Computed values

Cd2SnS3 in Immm | PBEsol | cell volume per atom 21.0 A^3/atom